| crystal | symmetry | case | method | result |
|---|---|---|---|---|
| rutile SnO2 | P42/mnm | +1.5% biaxial strain in the (001) plane, other dimensions held | DFT (PBE) | mean distance to the nearest neighbour 2.101 Å; shortest distance from Sn to its first shell of neighbours 2.101 Å; longest distance from Sn to its first shell of neighbours 2.131 Å |
| Mg2Cd4ZnS7 | R-3m | under biaxial strain of +2% in the (0001) plane, other dimensions fixed | DFT (PBE) | mean distance to the nearest neighbour 2.702 Å; shortest distance from Cd to its first shell of neighbours 2.754 Å; longest distance from Cd to its first shell of neighbours 2.773 Å |
| Ga3P2As | P3m1 | uniaxially strained by +2.25% along [0001], zero transverse strain | DFT-LDA | mean distance to the nearest neighbour 2.371 Å; shortest distance from As to its first shell of neighbours 2.401 Å; longest distance from As to its first shell of neighbours 2.459 Å |
| CuSn3O4 | - | freestanding sheet, uniaxial ΔL/L0 = +3% along the in-plane direction orthogonal to a shortest lattice vector | DFT (PBEsol) | mean distance to the nearest neighbour 2.053 Å; height between the outermost atoms 2.347 Å; shortest distance from Cu to its first shell of neighbours 1.937 Å; longest distance from Cu to its first shell of neighbours 1.937 Å; transverse strain in the plane -0.314 % |
| Sc3LaB | Pm-3m | using the Sc3LaN cell parameters | DFT-LDA | mean distance to the nearest neighbour 2.457 Å; mean distance from the B site to its 6 nearest neighbours 2.269 Å |
| ZrTiSi2 | Pmn21 | +2.4% biaxial strain in the (001) plane, other dimensions held | DFT (PBE) | mean distance to the nearest neighbour 2.586 Å; shortest distance from Si to its first shell of neighbours 2.488 Å; longest distance from Si to its first shell of neighbours 2.984 Å |
| NbRu3O8 | R-3 | -3.6% uniaxial strain along [1-100], other dimensions held | DFT (PBE) | mean distance to the nearest neighbour 1.984 Å; shortest distance from Nb to its first shell of neighbours 1.997 Å; longest distance from Nb to its first shell of neighbours 2.032 Å |
| InSe | I4/mcm | on the lattice of InTe | DFT (PBEsol) | mean distance to the nearest neighbour 2.864 Å; mean distance from the Se site to its 2 nearest neighbours 2.645 Å |